Relaxed structures from a DFT study of these cases:
- an O vacancy with added F near the interface of Al2O3 on Ge(001)
- an O vacancy near the interface of Al2O3 on Ge(001)

They can include metastable forms and reference structures, such as a clean host or a free molecule. Learned potentials proposed many of the starting structures, and made any amorphous part.

A periodic cell (Al52FGe96H4O89, charge +1), relaxed in r2SCAN:
242
Lattice="11.3521 0 0 0 11.3521 0 0.9681 0.4424 29.8057" pbc="T T T"
O 8.512 8.743 0.085
Ge 5.016 10.558 0.413
Ge 2.057 1.956 0.509
Ge 4.395 4.225 0.474
Ge 7.474 1.406 0.693
Ge 10.579 4.857 0.715
Ge 1.06 6.519 0.809
Ge 7.452 7.434 0.829
Ge 9.871 9.7 0.878
Ge 3.342 0.297 1.873
Ge 5.962 2.913 1.906
Ge 0.279 3.01 1.9
Ge 3.064 5.716 1.948
Ge 5.814 8.777 1.97
Ge 8.835 5.828 2.087
Ge 0.226 8.446 2.066
Ge 8.754 0.038 2.195
Ge 1.746 10.088 3.201
Ge 4.456 7.224 3.322
Ge 10.274 1.522 3.373
Ge 1.745 4.273 3.448
Ge 7.33 4.379 3.356
Ge 4.623 1.566 3.485
Ge 7.318 9.968 3.536
Ge 10.175 7.199 3.611
Ge 3.066 8.644 4.747
Ge 0.347 0.089 4.755
Ge 8.787 2.934 4.764
Ge 5.918 5.813 4.765
Ge 5.962 0.094 4.897
Ge 3.142 2.904 4.885
Ge 0.299 5.706 4.854
Ge 8.752 8.605 4.959
Ge 10.205 4.308 6.234
Ge 4.542 4.378 6.236
Ge 1.686 7.195 6.223
Ge 4.502 10.006 6.223
Ge 10.237 10.058 6.235
Ge 1.72 1.462 6.256
Ge 7.403 1.521 6.259
Ge 7.331 7.152 6.283
Ge 0.268 2.882 7.637
Ge 8.783 5.719 7.645
Ge 3.112 5.776 7.648
Ge 0.254 8.587 7.648
Ge 5.953 2.937 7.65
Ge 5.915 8.598 7.651
Ge 3.117 11.397 7.669
Ge 8.818 11.45 7.674
Ge 1.697 4.302 9.05
Ge 4.54 1.477 9.071
Ge 10.224 1.503 9.095
Ge 7.378 4.327 9.074
Ge 10.192 7.136 9.074
Ge 4.525 7.181 9.069
Ge 1.683 9.989 9.056
Ge 7.359 10.005 9.066
Ge 3.093 2.864 10.493
Ge 8.773 2.901 10.484
Ge 11.627 5.693 10.482
Ge 5.964 5.768 10.453
Ge 8.746 8.542 10.478
Ge 3.082 8.569 10.459
Ge 5.963 11.433 10.512
Ge 11.652 11.421 10.467
Ge 4.562 4.319 11.817
Ge 10.203 9.994 11.799
Ge 7.389 1.512 11.944
Ge 10.192 4.277 11.917
Ge 1.704 7.127 11.875
Ge 4.476 9.989 11.866
Ge 1.683 1.436 11.972
Ge 7.328 7.139 11.96
Ge 3.166 5.69 13.247
Ge 11.587 8.562 13.192
Ge 5.954 2.993 13.315
Ge 8.781 5.68 13.346
Ge 5.834 8.582 13.313
Ge 8.828 11.36 13.261
Ge 11.526 2.786 13.379
Ge 3.125 11.356 13.389
Ge 1.696 4.282 14.597
Ge 10.168 7.243 14.648
Ge 7.269 10.07 14.606
Ge 4.661 1.452 14.701
Ge 1.642 9.82 14.723
Ge 4.528 7.05 14.786
Ge 10.153 1.305 14.902
Ge 7.489 4.199 14.876
Ge 2.956 2.659 15.935
Ge 11.716 5.852 15.864
Ge 6.46 0.522 16.012
Ge 8.588 8.615 15.968
F 1.629 1.269 16.069
Ge 6.388 6.017 16.07
Ge 2.82 8.221 16.132
Ge 8.294 2.238 16.184
Ge 11.642 11.159 16.287
O 7.538 7.295 16.656
O 1.452 7.04 16.844
H 11.023 5.146 17.041
O 9.143 9.582 17.308
O 3.527 9.111 17.427
H 6 0.317 17.454
O 6.205 3.296 17.526
O 2.93 2.889 17.629
O 5.918 5.998 17.835
O 8.74 2.34 17.955
O 11.767 10.908 17.983
O 6.423 9.253 18.142
Al 5.615 4.458 18.647
Al 1.038 6.779 18.632
Al 6.631 7.524 18.583
Al 4.725 9.223 18.657
Al 1.776 3.35 18.802
Al 7.038 2.379 18.854
O 1.853 5.192 18.852
O 11.392 3.163 19.036
Al 8.482 9.459 18.963
O 5.832 1.194 19.147
O 10.769 6.257 19.345
O 1.359 8.325 19.266
O 8.192 7.699 19.373
Al 11.794 9.79 19.387
Al 9.854 2.253 19.547
O 5.075 7.77 19.609
O 10.145 9.22 19.798
O 4.454 4.767 19.876
O 4.428 10.431 19.91
O 6.784 3.905 19.972
O 7.752 10.643 20.055
O 8.142 1.849 20.209
Al 11.09 4.667 20.158
Al 6.049 11.244 20.197
Al 9.818 7.514 20.348
O 2.495 3.155 20.382
Al 2.789 5.013 20.43
O 10.293 0.752 20.571
O 9.665 3.79 20.665
O 1.382 10.762 20.677
Al 3.114 10.542 21.106
O 3.02 6.622 21.182
Al 8.549 0.359 21.343
Al 5.645 4.459 21.306
O 1.031 5.087 21.293
Al 4.579 7.599 21.322
Al 8.182 3.194 21.431
Al 11.637 0.479 21.673
O 5.677 6.189 21.71
O 11.165 7.473 21.735
O 8.784 7.01 21.807
O 3.45 0.71 22.045
Al 2.723 2.444 21.976
Al 1.408 6.719 21.952
O 3.521 9.063 22.028
O 6.249 11.541 21.965
O 6.253 8.556 22.125
O 4.543 3.353 22.157
Al 7.092 7.021 22.32
O 0.963 1.936 22.361
O 7.203 4.261 22.424
O 8.65 1.781 22.497
O 8.51 10.397 22.687
Al 4.922 0.647 23.075
Al 10.033 7.145 23.073
Al 6.772 9.915 23.133
O 11.277 10.92 23.163
O 2.552 3.295 23.582
O 1.685 6.776 23.622
Al 3.854 9.125 23.788
Al 4.274 3.497 23.918
O 5.123 10.426 23.881
O 7.415 6.479 23.979
Al 9.76 10.297 24.004
Al 0.859 2.719 24.098
Al 8.815 1.893 24.212
Al 7.109 4.624 24.174
O 10.366 5.816 24.233
O 9.978 8.493 24.192
O 4.824 1.854 24.346
O 10.266 2.914 24.418
O 4.443 7.639 24.373
O 7.352 2.8 24.637
O 5.297 4.825 24.571
Al 1.04 10.946 24.585
Al 12.106 5.958 24.743
O 2.582 10.055 24.662
O 7.143 9.159 24.848
O 9.004 11.646 24.98
O 1.295 1.262 25.091
O 0.82 4.273 25.213
Al 9.933 4.418 25.41
Al 7.647 7.51 25.397
Al 4.889 6.399 25.457
O 11.184 10.104 25.585
O 8.154 4.747 25.725
Al 10.708 8.284 25.959
Al 5.163 1.494 26.09
O 6.568 0.411 26.203
O 12.001 7.002 26.166
Al 6.421 10.006 26.295
Al 7.289 3.275 26.395
O 9.045 7.664 26.433
Al 3.238 10.167 26.391
O 3.713 0.597 26.485
O 6.331 6.928 26.481
O 2.754 3.12 26.647
O 3.758 5.907 26.724
Al 8.384 11.729 26.741
Al 2.118 1.463 26.802
O 5.618 3.023 26.845
O 8.462 2.18 27.031
Al 0.899 3.86 26.989
O 2.755 8.521 26.974
O 4.876 9.615 26.966
O 10.433 4.061 27.074
O 1.679 10.979 27.237
Al 2.134 6.848 27.284
O 7.921 9.994 27.333
Al 11.251 10.602 27.448
O 11.937 2.194 27.535
O 9.982 0.426 27.569
Al 3.478 4.358 27.606
O 10.71 8.938 27.67
Al 10.131 2.297 27.806
O 1.781 5.101 27.883
Al 8.978 8.693 27.968
Al 6.385 6.838 28.288
Al 3.87 8.621 28.452
O 6.232 5.194 28.868
O 7.99 7.467 28.9
H 5.552 10.514 28.862
O 2.618 1.361 28.966
O 2.532 7.343 28.984
Al 2.12 11.043 29.006
O 5.236 7.794 29.089
H 10.957 5.034 29.151
O 11.755 10.818 29.323
O 3.953 3.767 29.363
O 9.645 2.589 29.494
O 3.289 9.931 29.47
O 7.321 0.729 29.666

A periodic cell (Al52FGe96H4O89, charge +1), relaxed in r2SCAN:
242
Lattice="11.3521 0 0 0 11.3521 0 0.9681 0.4424 29.8057" pbc="T T T"
O 8.511 8.737 0.08
Ge 4.993 10.574 0.406
Ge 2.04 1.962 0.518
Ge 4.38 4.234 0.489
Ge 7.455 1.421 0.676
Ge 10.562 4.874 0.719
Ge 1.048 6.532 0.811
Ge 7.439 7.439 0.828
Ge 9.864 9.704 0.875
Ge 3.324 0.311 1.885
Ge 5.947 2.923 1.915
Ge 0.259 3.026 1.907
Ge 3.044 5.727 1.961
Ge 5.794 8.79 1.96
Ge 8.815 5.841 2.096
Ge 0.208 8.455 2.077
Ge 8.737 0.053 2.179
Ge 1.716 10.107 3.214
Ge 4.43 7.247 3.327
Ge 10.241 1.542 3.38
Ge 7.302 4.398 3.366
Ge 4.598 1.586 3.497
Ge 1.718 4.292 3.462
Ge 7.291 9.991 3.529
Ge 10.148 7.215 3.62
Ge 0.307 0.109 4.768
Ge 8.751 2.954 4.777
Ge 5.885 5.834 4.774
Ge 3.035 8.664 4.758
Ge 5.932 0.11 4.904
Ge 3.112 2.924 4.902
Ge 0.266 5.724 4.869
Ge 8.719 8.628 4.962
Ge 10.164 4.333 6.249
Ge 1.647 7.221 6.236
Ge 4.463 10.032 6.237
Ge 1.676 1.488 6.268
Ge 7.36 1.544 6.272
Ge 4.507 4.407 6.256
Ge 7.293 7.179 6.292
Ge 10.189 10.08 6.256
Ge 8.762 0.123 7.696
Ge 11.569 2.904 7.652
Ge 5.912 2.96 7.673
Ge 3.067 5.803 7.667
Ge 8.742 5.751 7.662
Ge 5.873 8.622 7.664
Ge 11.564 8.611 7.668
Ge 3.069 11.423 7.683
Ge 4.477 1.511 9.091
Ge 10.17 1.526 9.115
Ge 1.638 4.331 9.062
Ge 7.345 4.351 9.094
Ge 4.475 7.219 9.088
Ge 10.14 7.17 9.101
Ge 1.629 10.026 9.079
Ge 7.287 10.04 9.094
Ge 3.014 2.888 10.513
Ge 8.734 2.922 10.521
Ge 11.572 5.713 10.505
Ge 5.909 5.786 10.455
Ge 3.031 8.615 10.482
Ge 8.702 8.602 10.499
Ge 5.873 11.463 10.549
Ge 11.59 11.452 10.499
Ge 4.488 4.346 11.814
Ge 1.646 7.168 11.877
Ge 7.27 7.182 11.933
Ge 10.143 10.049 11.861
Ge 4.36 10.053 11.944
Ge 1.595 1.475 12.02
Ge 7.322 1.527 11.96
Ge 10.184 4.264 11.971
Ge 3.11 5.741 13.237
Ge 11.566 8.616 13.219
Ge 5.855 2.997 13.301
Ge 8.734 5.716 13.287
Ge 5.771 8.618 13.296
Ge 8.789 11.453 13.336
Ge 11.475 2.761 13.524
Ge 2.929 11.383 13.511
Ge 1.704 4.324 14.644
Ge 10.143 7.23 14.6
Ge 7.199 10.098 14.592
Ge 4.551 1.463 14.741
Ge 7.395 4.283 14.765
Ge 4.412 7.16 14.763
Ge 1.334 9.933 14.939
Ge 9.903 1.44 15.135
Ge 11.688 5.885 15.876
Ge 8.537 8.58 15.873
Ge 6.354 0.505 16.024
Ge 6.27 6.074 15.979
Ge 3.227 3.02 16.085
Ge 2.738 8.339 16.159
Ge 7.897 2.467 16.406
O 7.51 7.276 16.629
Ge 10.843 10.823 16.572
O 1.414 7.073 16.858
H 10.972 5.187 17.042
F 1.802 2.229 17.198
O 9.279 9.615 17.202
O 6.433 3.188 17.409
O 3.641 9.095 17.425
H 5.795 11.491 17.385
O 3.698 3.696 17.639
O 5.855 5.901 17.731
O 8.744 2.33 18.076
O 6.581 9.2 18.149
O 11.626 10.876 18.104
Al 5.324 4.298 18.437
Al 6.661 7.388 18.534
Al 1.87 3.321 18.648
Al 1.024 6.778 18.632
Al 4.852 9.223 18.642
O 1.795 5.167 18.832
Al 7.1 2.455 19.017
O 11.449 3.152 19.044
Al 8.416 9.421 18.957
O 5.822 1.325 19.229
O 8.227 7.623 19.314
O 1.344 8.32 19.278
O 10.785 6.223 19.357
Al 11.759 9.761 19.477
Al 9.907 2.265 19.572
O 5.149 7.748 19.568
O 6.664 4.003 19.753
O 10.093 9.179 19.802
O 4.43 4.837 19.861
O 4.508 10.432 19.89
O 7.765 10.696 20.018
Al 11.2 4.626 20.133
Al 6.071 11.332 20.216
O 2.553 3.09 20.255
Al 9.816 7.459 20.333
O 8.146 1.923 20.382
Al 2.785 5.006 20.391
O 10.303 0.733 20.571
O 1.406 10.74 20.705
O 9.79 3.769 20.753
O 3.026 6.644 21.13
Al 3.158 10.526 21.079
Al 5.68 4.463 21.172
O 1.113 5.048 21.306
Al 4.607 7.566 21.275
Al 8.575 0.337 21.375
Al 11.658 0.485 21.675
Al 8.434 3.131 21.668
O 5.705 6.169 21.703
O 11.191 7.438 21.721
O 8.803 7 21.8
Al 2.776 2.437 21.894
Al 1.444 6.707 21.942
O 3.508 0.7 22.001
O 3.569 9.052 22
O 6.319 11.553 21.986
O 4.607 3.337 22.086
O 6.284 8.546 22.106
O 1.012 1.939 22.33
Al 7.112 7.01 22.306
O 7.282 4.237 22.363
O 8.845 1.677 22.613
O 8.538 10.347 22.68
Al 4.959 0.638 23.064
Al 10.06 7.129 23.061
Al 6.799 9.888 23.133
O 11.303 10.917 23.163
O 2.612 3.287 23.519
O 1.723 6.781 23.611
Al 4.333 3.487 23.841
Al 3.882 9.106 23.766
O 5.149 10.412 23.863
O 7.444 6.465 23.962
Al 9.792 10.269 23.992
Al 0.932 2.721 24.074
Al 7.138 4.613 24.125
O 10.405 5.8 24.22
O 10.019 8.473 24.187
O 4.857 1.849 24.328
Al 8.889 1.851 24.33
O 10.318 2.915 24.446
O 4.469 7.629 24.375
O 5.334 4.808 24.54
O 7.394 2.788 24.585
O 2.613 10.041 24.648
Al 1.072 10.936 24.579
Al 12.149 5.951 24.728
O 7.158 9.132 24.847
O 9.039 11.573 25.015
O 1.341 1.256 25.07
O 0.897 4.267 25.193
Al 9.956 4.425 25.405
Al 4.908 6.374 25.446
Al 7.665 7.482 25.393
O 11.228 10.087 25.588
O 8.176 4.737 25.694
Al 10.734 8.271 25.954
Al 5.189 1.48 26.075
O 6.593 0.388 26.199
O 12.024 6.99 26.155
Al 7.319 3.261 26.346
Al 6.435 9.982 26.29
O 9.067 7.644 26.424
Al 3.257 10.155 26.38
O 3.737 0.588 26.475
O 6.349 6.901 26.477
O 2.776 3.11 26.671
O 3.773 5.897 26.718
Al 2.141 1.452 26.794
O 5.671 2.994 26.831
Al 8.404 11.682 26.755
O 8.531 2.158 26.907
Al 0.925 3.853 26.972
O 2.764 8.518 26.977
O 4.89 9.603 26.963
O 10.466 4.073 27.062
O 1.7 10.976 27.238
Al 2.146 6.845 27.281
O 7.928 9.962 27.341
Al 11.271 10.586 27.45
O 11.945 2.181 27.506
Al 3.476 4.365 27.622
O 9.99 11.754 27.602
O 10.725 8.921 27.668
Al 10.15 2.289 27.78
O 1.787 5.1 27.883
Al 8.995 8.665 27.965
Al 6.39 6.826 28.285
Al 3.88 8.616 28.453
O 6.213 5.189 28.876
O 8 7.446 28.898
H 5.533 10.538 28.852
O 2.615 1.359 28.976
O 2.542 7.336 28.986
Al 2.135 11.037 29.009
O 5.25 7.795 29.085
H 10.948 5.05 29.15
O 11.771 10.799 29.324
O 9.592 2.61 29.441
O 3.945 3.771 29.375
O 3.301 9.924 29.476
O 7.297 0.748 29.652

A periodic cell (Al52FGe96H4O89, charge -2, net moment 1 μB), relaxed in r2SCAN:
242
Lattice="11.3521 0 0 0 11.3521 0 0.9681 0.4424 29.8057" pbc="T T T"
O 8.544 8.757 0.082
Ge 4.431 4.24 0.436
Ge 2.154 2.006 0.495
Ge 5.07 10.552 0.454
Ge 7.496 1.415 0.7
Ge 10.626 4.851 0.768
Ge 1.095 6.532 0.815
Ge 7.492 7.446 0.849
Ge 9.908 9.713 0.89
Ge 3.345 0.278 1.853
Ge 5.976 2.921 1.905
Ge 0.341 2.982 1.9
Ge 3.112 5.722 1.942
Ge 5.868 8.783 2.018
Ge 8.867 5.827 2.109
Ge 0.265 8.459 2.087
Ge 8.804 0.063 2.207
Ge 1.805 10.079 3.248
Ge 10.331 1.538 3.405
Ge 1.792 4.276 3.449
Ge 7.361 4.371 3.372
Ge 4.498 7.22 3.353
Ge 4.648 1.55 3.471
Ge 10.215 7.206 3.629
Ge 7.38 9.987 3.564
Ge 0.4 0.095 4.785
Ge 8.823 2.934 4.791
Ge 5.964 5.81 4.791
Ge 3.102 8.619 4.792
Ge 6.004 0.108 4.911
Ge 3.198 2.912 4.888
Ge 0.35 5.716 4.871
Ge 8.81 8.622 4.991
Ge 4.556 10.007 6.244
Ge 1.782 1.485 6.284
Ge 7.451 1.526 6.292
Ge 10.254 4.319 6.256
Ge 4.594 4.376 6.266
Ge 1.738 7.186 6.274
Ge 7.381 7.16 6.31
Ge 10.299 10.071 6.274
Ge 0.337 2.916 7.672
Ge 6.011 2.945 7.684
Ge 8.843 5.737 7.681
Ge 3.163 5.765 7.689
Ge 0.316 8.602 7.686
Ge 5.971 8.611 7.688
Ge 3.191 11.417 7.697
Ge 8.879 11.463 7.708
Ge 4.611 1.501 9.119
Ge 10.307 1.521 9.121
Ge 1.756 4.334 9.126
Ge 7.447 4.329 9.111
Ge 4.572 7.188 9.103
Ge 10.254 7.161 9.116
Ge 1.759 10.012 9.086
Ge 7.428 10.019 9.104
Ge 3.163 2.885 10.545
Ge 8.88 2.922 10.526
Ge 6.015 5.766 10.475
Ge 3.138 8.589 10.506
Ge 8.82 8.57 10.529
Ge 0.414 11.475 10.504
Ge 11.684 5.757 10.558
Ge 6.051 11.453 10.553
Ge 10.322 10.038 11.819
Ge 4.62 4.352 11.878
Ge 4.53 10.037 11.886
Ge 7.499 1.532 11.986
Ge 10.296 4.293 11.989
Ge 7.385 7.139 11.968
Ge 1.76 7.195 11.985
Ge 1.774 1.484 12.053
Ge 5.989 2.935 13.334
Ge 3.116 5.629 13.316
Ge 5.894 8.602 13.284
Ge 11.656 8.693 13.336
Ge 9.004 11.401 13.311
Ge 8.847 5.711 13.371
Ge 11.768 2.964 13.495
Ge 3.308 11.479 13.454
Ge 7.42 10.016 14.544
Ge 4.511 7.095 14.71
Ge 10.238 7.239 14.702
Ge 7.513 4.202 14.84
Ge 1.781 10.05 14.835
Ge 10.363 1.449 14.939
Ge 4.563 1.706 14.915
Ge 2.087 4.094 14.978
Ge 6.59 0.546 15.776
Ge 11.852 5.787 15.762
Ge 6.271 5.957 15.997
Ge 8.571 8.502 16.009
Ge 8.393 2.245 16.14
Ge 2.829 8.263 16.132
Ge 0.541 11.509 16.491
O 7.422 7.206 16.696
O 1.489 7.066 16.816
H 11.048 5.237 16.975
H 6.414 11.43 17.225
F 1.508 1.789 17.352
O 9.06 9.452 17.372
O 5.9 2.992 17.49
O 3.522 9.09 17.485
Ge 4.391 1.731 17.598
O 5.712 5.835 17.735
O 3.501 3.378 17.928
O 8.638 2.391 17.984
O 11.587 10.851 18.042
O 6.428 9.164 18.203
Al 5.063 4.306 18.484
Al 0.923 6.759 18.537
Al 6.557 7.346 18.513
Al 1.796 3.186 18.568
Al 4.734 9.173 18.679
O 1.638 5.119 18.84
Al 6.984 2.481 18.902
O 11.346 3.121 18.979
Al 8.286 9.373 18.962
O 5.695 1.33 19.302
O 10.676 6.235 19.319
O 1.215 8.282 19.252
O 8.074 7.585 19.399
Al 11.64 9.73 19.405
Al 9.814 2.273 19.502
O 5.016 7.683 19.582
O 6.546 3.998 19.73
O 9.989 9.181 19.852
O 4.412 10.412 19.912
Al 11.132 4.624 20.027
O 4.293 4.863 19.952
O 7.661 10.689 20.015
Al 5.98 11.275 20.23
O 8.054 1.922 20.27
O 2.379 3.063 20.296
Al 9.715 7.45 20.323
Al 2.609 4.955 20.386
O 10.22 0.747 20.541
O 9.687 3.784 20.658
O 1.31 10.713 20.679
O 2.879 6.613 21.117
Al 3.05 10.495 21.08
Al 5.588 4.463 21.179
Al 8.508 0.348 21.315
O 0.954 5.032 21.311
Al 4.454 7.495 21.258
Al 8.317 3.157 21.55
Al 11.577 0.468 21.64
O 11.091 7.451 21.721
O 5.6 6.167 21.751
O 8.721 6.975 21.816
Al 2.679 2.41 21.896
Al 1.313 6.689 21.919
O 3.41 0.671 22.01
O 3.482 9.021 21.999
O 6.233 11.56 21.981
O 4.556 3.287 22.085
O 6.24 8.571 22.104
O 0.927 1.903 22.348
O 7.203 4.242 22.338
Al 7.026 7.027 22.294
O 8.73 1.718 22.531
O 8.477 10.386 22.662
Al 4.876 0.639 23.054
Al 9.977 7.136 23.056
Al 6.743 9.908 23.121
O 11.242 10.913 23.148
O 2.542 3.284 23.506
O 1.644 6.785 23.584
Al 4.267 3.48 23.83
Al 3.829 9.105 23.756
O 5.087 10.415 23.856
O 7.368 6.475 23.959
Al 9.731 10.282 23.967
Al 0.859 2.715 24.058
Al 7.083 4.616 24.105
Al 8.825 1.864 24.247
O 10.336 5.817 24.223
O 9.944 8.488 24.18
O 4.802 1.849 24.32
O 10.259 2.913 24.406
O 4.42 7.631 24.362
O 5.277 4.803 24.524
O 7.348 2.792 24.575
O 2.564 10.057 24.634
Al 1.021 10.95 24.561
Al 12.084 5.966 24.716
O 7.122 9.156 24.838
O 8.999 11.608 24.98
O 1.29 1.266 25.066
O 0.82 4.276 25.166
Al 9.913 4.42 25.38
Al 4.887 6.385 25.428
Al 7.635 7.503 25.378
O 11.192 10.095 25.577
O 8.136 4.74 25.669
Al 10.691 8.296 25.943
Al 5.163 1.492 26.059
O 11.979 7.014 26.136
O 6.566 0.404 26.18
Al 7.291 3.27 26.34
Al 6.411 10 26.287
O 9.029 7.672 26.425
Al 3.222 10.179 26.369
O 3.709 0.608 26.455
O 6.328 6.913 26.462
O 2.739 3.141 26.616
O 3.737 5.925 26.684
Al 8.384 11.71 26.737
Al 2.12 1.48 26.791
O 5.643 3.005 26.807
O 8.487 2.173 26.938
Al 0.882 3.87 26.947
O 2.728 8.538 26.949
O 4.86 9.615 26.933
O 10.42 4.073 27.037
O 1.682 11.007 27.228
Al 2.109 6.872 27.262
O 7.914 9.991 27.324
O 11.925 2.206 27.498
Al 11.264 10.601 27.453
O 9.983 0.42 27.561
Al 3.433 4.399 27.576
O 10.707 8.939 27.656
Al 10.127 2.3 27.778
O 1.743 5.129 27.83
Al 8.98 8.703 27.976
Al 6.41 6.84 28.277
Al 3.859 8.625 28.422
O 2.633 1.415 28.943
O 6.34 5.203 28.867
O 7.995 7.498 28.907
H 5.627 10.444 28.921
O 2.519 7.354 28.963
O 5.218 7.773 29.033
Al 2.142 11.095 29.007
H 11.013 5.043 29.196
O 3.99 3.864 29.255
O 11.776 10.824 29.31
O 9.621 2.601 29.445
O 3.301 9.954 29.417
O 7.372 0.713 29.657
